DFT results

Calculations on the amorphous SiO2/largely crystalline HfO2 stack with an Ac–P oxide layer, 50% Ac and 50% P with r2SCAN with HSE06's opening (remark: a learned potential made the glass) yield a computed slab E_g of 4.750 eV.
Calculations on amorphous SiO2/largely crystalline HfO2 with an oxide layer of 50% In and 50% Nb with r2SCAN with HSE06's opening (remark: a learned potential made the glass) yield a computed slab E_g of 4.130 eV.
With r2SCAN with HSE06's opening, we obtain for the amorphous SiO2/largely crystalline HfO2 stack with an Gd–Ge oxide layer, 50% Gd and 50% Ge (remark: a learned potential made the glass; 4f levels left out) a computed slab E_g of 4.939 eV.
With r2SCAN with HSE06's opening, we obtain for amorphous SiO2/largely crystalline HfO2 with an oxide layer of 50% C and 50% Gd (remark: a learned potential made the glass; 4f levels left out) a computed slab E_g of 5.009 eV.
With r2SCAN with HSE06's opening, we obtain for the amorphous SiO2/largely crystalline HfO2 stack with an In–Na oxide layer, 50% In and 50% Na (remark: a learned potential made the glass) a computed slab E_g of 4.170 eV.
With r2SCAN with HSE06's opening, we obtain for amorphous SiO2/largely crystalline HfO2 with an oxide layer of 75% Be and 25% Li (remark: a learned potential made the glass) a computed slab E_g of 5.056 eV.
With r2SCAN with HSE06's opening, we obtain for the amorphous SiO2/largely crystalline HfO2 stack with an Ra–Dy oxide layer, 75% Ra and 25% Dy (remark: a learned potential made the glass; 4f levels left out) a computed slab E_g of 4.556 eV.
Calculations on the amorphous SiO2/largely crystalline HfO2 stack with an Sm–Ga oxide layer, 75% Sm and 25% Ga with r2SCAN with HSE06's opening (remark: a learned potential made the glass; 4f levels left out) yield a computed slab E_g of 4.967 eV.
Calculations on the amorphous SiO2/largely crystalline HfO2 stack with an Ta–Ga oxide layer, 75% Ta and 25% Ga with r2SCAN with HSE06's opening (remark: a learned potential made the glass) yield a computed slab E_g of 4.807 eV.
Calculations on the amorphous SiO2/largely crystalline HfO2 stack with an Be–Mg oxide layer, 75% Be and 25% Mg with r2SCAN with HSE06's opening (remark: a learned potential made the glass) yield a computed slab E_g of 4.920 eV.
Calculations on the amorphous SiO2/largely crystalline HfO2 stack with an Zr–Ti oxide layer, 75% Zr and 25% Ti with r2SCAN with HSE06's opening (remark: a learned potential made the glass) yield a computed slab E_g of 4.672 eV.
Calculations on amorphous SiO2/largely crystalline HfO2 with an oxide layer of 75% Lu and 25% Sc with r2SCAN with HSE06's opening (remark: a learned potential made the glass) yield a computed slab E_g of 4.895 eV.
Calculations on amorphous SiO2/largely crystalline HfO2 with an oxide layer of 50% Ba and 50% W with r2SCAN with HSE06's opening (remark: a learned potential made the glass) yield a computed slab E_g of 4.099 eV.
With r2SCAN with HSE06's opening, we obtain for the amorphous SiO2/largely crystalline HfO2 stack with an Ge–Y oxide layer, 50% Ge and 50% Y (remark: a learned potential made the glass) a computed slab E_g of 4.809 eV.
With r2SCAN with HSE06's opening, we obtain for the amorphous SiO2/largely crystalline HfO2 stack with an Th–Mo oxide layer, 75% Th and 25% Mo (remark: a learned potential made the glass) a computed slab E_g of 3.650 eV.
With r2SCAN with HSE06's opening, we obtain for the amorphous SiO2/largely crystalline HfO2 stack with an Ta–W oxide layer (50% Ta, 50% W) at a total cation areal density of 3.6×10¹⁴ cm⁻² (remark: a learned potential made the glass; this method failed its lab check) a computed slab E_g of 4.103 eV.
With r2SCAN with HSE06's opening, we obtain for amorphous SiO2/largely crystalline HfO2 with an oxide layer of 75% Sr and 25% Mo (remark: a learned potential made the glass) a computed slab E_g of 3.585 eV.
Calculations on the amorphous SiO2/largely crystalline HfO2 stack with an Al–Eu oxide layer, 75% Al and 25% Eu with r2SCAN with HSE06's opening (remark: a learned potential made the glass; 4f levels left out) yield a computed slab E_g of 4.876 eV.
With r2SCAN with HSE06's opening, we obtain for the amorphous SiO2/largely crystalline HfO2 stack with an Dy–Y oxide layer, 50% Dy and 50% Y (remark: a learned potential made the glass; 4f levels left out) a computed slab E_g of 4.997 eV.
With r2SCAN with HSE06's opening, we obtain for amorphous SiO2/largely crystalline HfO2 with an oxide layer of 75% Sn and 25% Y (remark: a learned potential made the glass) a computed slab E_g of 3.753 eV.
Calculations on amorphous SiO2/largely crystalline HfO2 with an oxide layer of 50% Ce and 50% Mg with r2SCAN with HSE06's opening (remark: a learned potential made the glass) yield a computed slab E_g of 2.634 eV.
With r2SCAN with HSE06's opening, we obtain for the amorphous SiO2/largely crystalline HfO2 stack with an Li–Ba oxide layer, 75% Li and 25% Ba (remark: a learned potential made the glass) a computed slab E_g of 4.896 eV.
With r2SCAN with HSE06's opening, we obtain for a-SiO2/predominantly crystalline HfO2 with an oxide dipole layer of Tm (remark: a learned potential made the glass; 4f levels left out) a computed slab E_g of 4.944 eV.
Calculations on the amorphous SiO2/largely crystalline HfO2 stack with an Al–Ga oxide layer, 75% Al and 25% Ga with r2SCAN with HSE06's opening (remark: a learned potential made the glass) yield a computed slab E_g of 4.942 eV.
With r2SCAN with HSE06's opening, we obtain for a-SiO2/largely crystalline HfO2 with a layer of SmO_x at an areal cation density of 3.6×10¹⁴/cm² (remark: a learned potential made the glass; this method failed its lab check; 4f levels left out) a computed slab E_g of 4.980 eV.
Calculations on the amorphous SiO2/largely crystalline HfO2 stack with an Sn–Te oxide layer, 50% Sn and 50% Te with r2SCAN with HSE06's opening (remark: a learned potential made the glass) yield a computed slab E_g of 3.861 eV.
Calculations on the amorphous SiO2/largely crystalline HfO2 stack with an Ga–Nd oxide layer, 75% Ga and 25% Nd with r2SCAN with HSE06's opening (remark: a learned potential made the glass; 4f levels left out) yield a computed slab E_g of 4.878 eV.
With r2SCAN with HSE06's opening, we obtain for the amorphous SiO2/largely crystalline HfO2 stack with an Ga–In oxide layer (50% Ga, 50% In) at a total cation areal density of 10.9×10¹⁴ cm⁻² (remark: a learned potential made the glass; this method failed its lab check) a computed slab E_g of 3.867 eV.